DFT results

CaLiAs (space group P63/mmc) by GGA-PBEsol → directionally averaged hole effective mass (harmonic mean) 0.197 m₀
In2Ga3Sb5 (space group I-4m2) by GGA-PBEsol → bulk modulus B0 47 GPa
2H-barium nickelate, (10-10) biaxial strain, ε = -1.5% by r²SCAN → static dielectric constant κ 23.4
MoRu2Si (space group P4/mmm) by PET-MAD-S 1.6 (machine-learned potential) → Hill shear modulus 109.8 GPa, VRH Young's modulus 286.4 GPa, single-crystal elastic constant C11 402.7 GPa, single-crystal elastic constant C12 134.1 GPa, single-crystal elastic constant C13 187.2 GPa, single-crystal elastic constant C33 378.0 GPa
Cu3HfS4 (space group P-43m), using the HfAg3S4 cell parameters by PET-OMat-S (machine-learned potential) → lowest zone-center optical phonon frequency (negative if imaginary) -88.02 cm^-1
Si2Te3S (space group C2) by r²SCAN → bulk modulus B0 19 GPa
RhMnTiGe (space group F-43m) by HISS → theoretical lowest direct bandgap 2.096 eV, directionally averaged hole effective mass (harmonic mean) 0.357 m₀
Sn5PbAs6 (space group Cm), on the lattice of Sn5GeAs6 by r2SCAN+D3(BJ) → lowest zone-center optical phonon frequency (negative if imaginary) 37.50 cm^-1